{"formula": "the gas-phase dissociative ionization e⁻ + HfCl(NMe2)2 → Hf(NMe2)2 + Cl⁺ + 2 e⁻", "xc": "B2GP-PLYP-D3(BJ)//ωB97X-D3(BJ)", "remark": "not checked against measurements", "0 K thermochemical threshold energy [eV]": 18.10}
{"formula": "gas-phase dissociative electron attachment e⁻ + Ge(dmamp)2 → Ge(dmamp)⁻ (rearranged) + dmamp", "case": "dmamp: 1-dimethylamino-2-methyl-2-propoxo", "xc": "r²SCAN-D4//ωB97X-D3(BJ)", "remark": "not checked against measurements", "0 K thermochemical threshold energy [eV]": 3.48}
{"formula": "electron-impact cracking of TiOI gas to TiI⁺ + O + 2e⁻", "xc": "B2GP-PLYP-D3(BJ)//ωB97X-D3(BJ)", "remark": "not checked against measurements", "0 K thermochemical threshold energy [eV]": 14.01}
{"formula": "the gas-phase dissociative ionization e⁻ + GeMe3(OAc) → GeMe2(OAc) + CH3⁺ + 2 e⁻", "xc": "r²SCAN-D4//ωB97X-D3(BJ)", "remark": "not checked against measurements", "0 K thermochemical threshold energy [eV]": 13.36}
{"formula": "Cl-loss channel forming SiCl2(OSiH3)⁻ in DEA to gaseous SiCl3(OSiH3)", "xc": "B2GP-PLYP-D3(BJ)//ωB97X-D3(BJ)", "remark": "not checked against measurements", "0 K thermochemical threshold energy [eV]": 2.15}
{"formula": "gas-phase dissociative ionization e⁻ + PCl2(NHMe) → PCl(NHMe) + Cl⁺ + 2 e⁻", "xc": "CCSD(T)//ωB97X-D3(BJ)", "remark": "not checked against measurements", "0 K thermochemical threshold energy [eV]": 16.39}
{"formula": "electron-induced heterolysis of gas-phase Au(CO) into the Au anion and the CO cation", "xc": "r²SCAN-D4//ωB97X-D3(BJ)", "remark": "not checked against measurements", "0 K thermochemical threshold energy [eV]": 12.66}
{"formula": "the gas-phase dissociative electron attachment e⁻ + ZrF(NMe2)2 → Zr(NMe2)2⁻ + F", "xc": "PBE0-D3(BJ)//ωB97X-D3(BJ)", "remark": "not checked against measurements", "0 K thermochemical threshold energy [eV]": 6.51}
{"formula": "gas-phase dissociative electron attachment e⁻ + PMe2(SMe) → PMe2 + SMe⁻", "xc": "PBE0-D3(BJ)//ωB97X-D3(BJ)", "remark": "not checked against measurements", "0 K thermochemical threshold energy [eV]": 1.11}
{"formula": "electron-impact dissociative attachment of AlH(OH2) gas forming Al(OH2) and H⁻", "xc": "CCSD(T)//ωB97X-D3(BJ)", "remark": "not checked against measurements; a structure keeps a stray imaginary mode", "0 K thermochemical threshold energy [eV]": 2.39}
{"formula": "gas-phase dissociative ionization e⁻ + InMe(PH3) → InMe⁺ + PH3 + 2 e⁻", "xc": "ωB97M-V//ωB97X-D3(BJ)", "remark": "not checked against measurements", "0 K thermochemical threshold energy [eV]": 7.53}
{"formula": "I-loss channel forming VI3⁻ in DEA to gaseous VI4", "xc": "ωB97M-V//ωB97X-D3(BJ)", "remark": "not checked against measurements; unsure, as CCSD(T) disagrees", "0 K thermochemical threshold energy [eV]": -2.28}
{"formula": "polar dissociation of an isolated CH3CF2CH3 molecule to CH3CFCH3⁺ and F⁻ by electron impact", "case": "parent molecule: 2,2-difluoropropane", "xc": "r²SCAN-D4//ωB97X-D3(BJ)", "remark": "not checked against measurements", "0 K thermochemical threshold energy [eV]": 8.88}
{"formula": "gas-phase dissociative electron attachment e⁻ + RhMe(CO) → Rh(CO) + CH3⁻", "xc": "B2GP-PLYP-D3(BJ)//ωB97X-D3(BJ)", "remark": "not checked against measurements", "0 K thermochemical threshold energy [eV]": 2.39}
{"formula": "the gas-phase dissociative electron attachment e⁻ + NiCl2(NCMe) → NiCl(NCMe)⁻ + Cl", "case": "NCMe: acetonitrile", "xc": "PBE0-D3(BJ)//ωB97X-D3(BJ)", "remark": "not checked against measurements", "0 K thermochemical threshold energy [eV]": 2.21}
{"formula": "the gas-phase ion-pair formation e⁻ + isoprene → CH3C(CH2)CHCH⁺ (rearranged) + H⁻ + e⁻", "case": "parent molecule: 2-methyl-1,3-butadiene", "xc": "r²SCAN-D4//ωB97X-D3(BJ)", "remark": "not checked against measurements", "0 K thermochemical threshold energy [eV]": 10.73}
{"formula": "the gas-phase dissociative ionization e⁻ + HNiPr2 → NHiPr + iPr⁺ + 2 e⁻", "case": "parent molecule: diisopropylamine", "xc": "B2GP-PLYP-D3(BJ)//ωB97X-D3(BJ)", "remark": "this method's mean absolute error is over its lab check's limit", "0 K thermochemical threshold energy [eV]": 10.66}
{"formula": "electron-impact dissociative attachment of OsOCl3 gas forming OsOCl2 and Cl⁻", "xc": "ωB97M-V//ωB97X-D3(BJ)", "remark": "not checked against measurements", "0 K thermochemical threshold energy [eV]": -1.11}
{"formula": "gas-phase reaction e + Si(SiCl3)Cl2 → SiCl3⁺ + SiCl2 + 2e", "xc": "r²SCAN-D4//ωB97X-D3(BJ)", "remark": "not checked against measurements", "0 K thermochemical threshold energy [eV]": 9.64}
{"formula": "gas-phase ion-pair formation e⁻ + TiF3(NMe2) → TiF2(NMe2)⁺ + F⁻ + e⁻", "xc": "r²SCAN-D4//ωB97X-D3(BJ)", "remark": "not checked against measurements", "0 K thermochemical threshold energy [eV]": 10.05}
{"formula": "gas-phase dissociative electron attachment e⁻ + WCl5(NHMe2) → WCl4(NHMe2)⁻ + Cl", "xc": "PBE0-D3(BJ)//ωB97X-D3(BJ)", "remark": "not checked against measurements", "0 K thermochemical threshold energy [eV]": 0.77}
{"formula": "gas-phase dissociative ionization e⁻ + BH2(SiMe3) → BH(SiMe3)⁺ + H + 2 e⁻", "xc": "r²SCAN-D4//ωB97X-D3(BJ)", "remark": "not checked against measurements", "0 K thermochemical threshold energy [eV]": 11.12}
{"formula": "reaction Zn(CF3)2(g) + e⁻ → Zn(CF3)⁺(g) + CF3(g) + 2e⁻", "xc": "ωB97M-V//ωB97X-D3(BJ)", "remark": "not checked against measurements", "0 K thermochemical threshold energy [eV]": 11.31}
{"formula": "the gas-phase dissociative electron attachment e⁻ + SbH2(NMe2) → SbH(NMe2) + H⁻", "xc": "r²SCAN-D4//ωB97X-D3(BJ)", "remark": "not checked against measurements", "0 K thermochemical threshold energy [eV]": 1.86}
{"formula": "the gas-phase dissociative ionization e⁻ + BCl2(OPh) → BCl2⁺ + OPh + 2 e⁻", "xc": "r²SCAN-D4//ωB97X-D3(BJ)", "remark": "not checked against measurements", "0 K thermochemical threshold energy [eV]": 12.06}
{"formula": "reaction ZnCl(OH)(g) + e⁻ → ZnCl⁺(g) + OH(g) + 2e⁻", "xc": "PBE0-D3(BJ)//ωB97X-D3(BJ)", "remark": "not checked against measurements", "0 K thermochemical threshold energy [eV]": 12.94}
{"formula": "gas-phase dissociative electron attachment e⁻ + ZnCpMe → ZnMe⁻ + Cp", "xc": "r²SCAN-D4//ωB97X-D3(BJ)", "remark": "not checked against measurements", "0 K thermochemical threshold energy [eV]": 2.20}
{"formula": "the gas-phase dissociative electron attachment e⁻ + HfMeF2 → HfMeF⁻ + F", "xc": "PBE0-D3(BJ)//ωB97X-D3(BJ)", "remark": "not checked against measurements", "0 K thermochemical threshold energy [eV]": 6.20}
{"formula": "gas-phase dissociative electron attachment e⁻ + SiEt2 → SiEt + C2H5⁻", "xc": "B2GP-PLYP-D3(BJ)//ωB97X-D3(BJ)", "remark": "not checked against measurements", "0 K thermochemical threshold energy [eV]": 3.23}
{"formula": "F⁺ fragment ion production via e⁻ + SiFCl2 → SiCl2 + F⁺ + 2e⁻ in the gas phase", "xc": "PBE0-D3(BJ)//ωB97X-D3(BJ)", "remark": "not checked against measurements", "0 K thermochemical threshold energy [eV]": 22.06}
{"formula": "the gas-phase dissociative ionization e⁻ + Si(NEt2)(OMe)3 → Si(NEt2)(OMe)2 + OCH3⁺ (rearranged) + 2 e⁻", "xc": "ωB97M-V//ωB97X-D3(BJ)", "remark": "not checked against measurements", "0 K thermochemical threshold energy [eV]": 12.47}
{"formula": "electron-impact dissociative attachment of WO2H2 gas forming W(O)H2 and O⁻", "xc": "PBE0-D3(BJ)//ωB97X-D3(BJ)", "remark": "not checked against measurements", "0 K thermochemical threshold energy [eV]": 5.93}